[PBE] antiperovskite Ca3SnO, neutral missing Ca atom, relative to the pure elements, supercell of 35 atoms (remark: doubtful: it includes the strain energy of another functional's geometry): defect formation energy = 1.99 eV
[PET-OMat-S (machine-learned potential)] monoclinic InGa2Al3N6 in Cm, neutral missing N atom (site 2 of 6), relative to the pure elements, supercell of 36 atoms: defect formation energy = 3.68 eV
[r²SCAN] cubic Ag4Br3Cl in Pm-3m, neutral H interstitial, relative to the pure elements, supercell of 32 atoms: defect formation energy = 1.74 eV
[PBEsol] monoclinic Ru3IrO8 in C2/m, neutral missing O atom (site 3 of 3), relative to the pure elements, supercell of 24 atoms: defect formation energy = 3.88 eV
[r²SCAN] tetragonal Y2PtZn in P4/mmm, neutral O interstitial, relative to the pure elements, supercell of 32 atoms (remark: doubtful: it includes the strain energy of another functional's geometry): defect formation energy = -4.47 eV
[PBEsol] rhombohedral CdZnSi2O6 in R3, neutral missing Si atom (site 2 of 2), relative to the pure elements, supercell of 40 atoms (remark: doubtful): defect formation energy = 13.63 eV
[PET-OMAD-S (machine-learned potential)] A15 Mo3Si in Pm-3n, neutral Mo-on-Si antisite, 32-atom cell, Si-rich: defect formation energy = 2.62 eV
[MACE-MPA-0 (machine-learned potential)] trigonal WMoSSe3 in P3m1, neutral antisite Mo on the Se sublattice (site 3 of 6), relative to the pure elements, supercell of 36 atoms (remark: doubtful: it includes the strain energy of another functional's geometry): defect formation energy = 3.65 eV
[PBEsol] AgInFe4O8 in I-4m2, neutral O vacancy (next to 1 Ag and 3 Fe), 28-atom cell, from the pure elements: defect formation energy = 2.00 eV
[LDA] orthorhombic Ca2AuAs in Immm, neutral antisite Au on the Ca sublattice, 32-atom supercell, -3% in-plane biaxial strain, (110)-oriented in the ordered crystal's frame, pure-element reservoirs (remark: doubtful: it includes the strain energy of another functional's geometry): defect formation energy = 2.49 eV
[r2SCAN+D3(BJ)] trigonal HfTiSe4 in P-3m1, neutral O interstitial, relative to the pure elements, supercell of 24 atoms: defect formation energy = -1.72 eV
[PBEsol] hexagonal ThRu3B2 in P6/mmm, neutral antisite Ru on the B sublattice, relative to the pure elements, supercell of 36 atoms: defect formation energy = 4.22 eV
[PET-OMat-S (machine-learned potential)] tetragonal Cs2IBr in I4/mmm, neutral missing Br atom, -0.8% biaxial (001) strain, 32-atom supercell, elemental reference states: defect formation energy = 3.60 eV
[PET-OMat-S (machine-learned potential)] trigonal GeSi3C3Sn in P3m1, neutral Sn interstitial, relative to the pure elements, supercell of 32 atoms: defect formation energy = 4.05 eV
[r²SCAN] cubic LiPdGa2 in Fm-3m, neutral missing Li atom, relative to the pure elements, supercell of 32 atoms: defect formation energy = 0.59 eV
[PET-OMat-S (machine-learned potential)] trigonal Y3ScIn4Al4N12 in P3m1, neutral missing N atom (site 1 of 6), relative to the pure elements, supercell of 24 atoms: defect formation energy = 3.72 eV